BiSbTe₃ in P2/m, point defect Mnᵢ, ordered alloy, chemical potentials referenced to the elemental phases; r²SCAN+rVV10 with HSE06 band edges (remark: an unsure finite-size correction; a lower state may be missing; not checked against measurements); defect formation enthalpy with the Fermi energy at midgap: -0.22 eV; thermodynamically stable charge state at EF = E_VBM + Eg/2: 2 e
MgZnSe₂ in P4̄m2, point defect Liᵢ, ordered alloy, chemical potentials referenced to the elemental phases; r²SCAN+rVV10 with HSE06 band edges (remark: a lower state may be missing; not checked against measurements); defect formation enthalpy with the Fermi energy at midgap: -1.25 eV; thermodynamically stable charge state at EF = E_VBM + Eg/2: 1 e